With MACE-MPA-0+D3(BJ) (machine-learned potential), we obtain for monoclinic BiAsSb6Se12 in Pm, No. 6 an average volume per atom of 26.0 A^3/atom.

Calculations on the (11-20) surface of PtHg2GaPb2 in R-3m (4.7 Å film) with DFT-r2SCAN yield a N(E) within ~0.2 eV of EF of 0.516 states/eV per atom.

With PET-MAD-S 1.6 (machine-learned potential), we obtain for Cl substituting for C in TaNb2CN2 in P3m1 (1 in 4) a substitution energy of 1.63 eV.

Calculations on the (11-20) surface of trigonal AgCuBr2 in P3m1, No. 156 (6.3 Å film) with DFT (LDA) (remark: doubtful: it includes the strain energy of another functional's geometry) yield a γ_surf of 0.15 J m⁻².

Calculations on neutral Li_i in tetragonal ordered KBr0.5Cl0.5 in P4/mmm, No. 123 (32-atom cell) with DFT-HSE06 (remark: doubtful) yield a net μ_spin per cell of 0.997 Bohr magnetons.

Calculations on a (10-10) slab of palladium (about 9 Å thick, with Ru for the outermost Pd) with DFT (LDA) yield an electron work function of 5.62 eV.

Calculations on the (100) surface of orthorhombic NiCu2 in Immm, No. 71 (3.7 Å film) with DFT-PBEsol yield an average nearest-neighbour interatomic distance of 2.387 Å, a height difference between the highest and lowest nuclei in the film of 2.406 Å and a shortest interatomic contact of 2.252 Å.

Calculations on neutral H_i in hexagonal ordered W0.75Mo0.25S2 in P-6m2, No. 187 (48-atom cell, from the pure elements) with PET-OMat-S+D3(BJ) (machine-learned potential) yield a formation energy E_f of 0.76 eV.

Calculations on an atomically thin sheet of gallium selenide (under +2% of biaxial strain in its plane) with DFT-PBEsol yield an electron affinity χ of 4.14 eV.

With MACE-MPA-0+D3(BJ) (machine-learned potential), we obtain for Br substituting for Se in SnWS3Se in P3m1 (1 in 4) a substitution energy of 0.43 eV.

Calculations on neutral Co_i in hexagonal Co2Al5 in P63/mmc, No. 194 (28-atom cell) with TPSS yield a N(E) within ~0.4 eV of EF of 0.379 states/eV per atom.

With HSE06@PBE, we obtain for rhombohedral molybdenum disulphide a theoretical band gap of 1.28 eV.

Calculations on the (100) surface of orthorhombic Sr2Pt2Cd in Immm, No. 71 (9.1 Å film) with DFT-PBE yield an electron work function of 2.93 eV.

Calculations on a neutral H interstitial in HfO2 in Pca21 (24-atom cell) with DFT-PBEsol yield a largest displacement magnitude among host-lattice atoms of 0.136 Å.

With PBE+D3(BJ), we obtain for Y2GeI2 in C2/m an average volume per atom of 31.7 A^3/atom.

With r2SCAN+rVV10, we obtain for the (100) surface of rutile vanadium dioxide (11.3 Å film) an electron work function of 5.98 eV. When VO2 (P21/c) is measured, the work function is 4.81 eV.